DFT results

BeMg4Te5 [#82] by GGA-PBEsol => static dielectric constant κ 8.3